DFT results

Q: What does RPBE give for Ni at the coincidence interface of Rh(111) with N-terminated TiN(111) (one solute atom per 1.00 nm², matched at 16:13 surface cells, rotated by 13.9°, TiN strained by -0.4% and -0.4%) (remark: not checked against measurements; an idealized interface, with no sites tried inside the TiN)?
A: The impurity segregation energy from substitutional solution in bulk rhodium, energetically most favourable site (negative if bound) is -0.37 eV.